Compound; Symmetry; Functional; Energy of the highest-frequency phonon mode [meV]
Pd₃Si; Pnma, #62; r2SCAN; 49